Computed values

orthorhombic Cu$_5$La$_2$Rh$_5$ in #47 by r²SCAN => states at the Fermi level per eV per atom of its element (La 5d) 0.17, states at the Fermi level per eV per atom of its element (La 4f) 0.043, states at the Fermi level per eV per atom of its element (Rh 4d) 1.00, states at the Fermi level per eV per atom of its element (Cu 3d) 0.22
rhombohedral F$_6$GePd in #148 by GW (G₀W₀@r²SCAN) => calculated least direct gap 5.69 eV, quasiparticle weight at valence top 0.77, quasiparticle weight at conduction bottom 0.75
monoclinic MnO$_{11}$P$_4$ in #14 by r²SCAN+U => electron mass (along b) 0.50 m_e, electron mass (at 10° from the normal to the ab plane) 0.53 m_e, electron mass (at 10° from a) 0.61 m_e
tetragonal NiRhSn$_4$ in #140 by r²SCAN => absorption of a small sphere in water (400 to 700 nm) 12 μm²/μm³, absorption of a small sphere in water (700 to 1350 nm) 4.4 μm²/μm³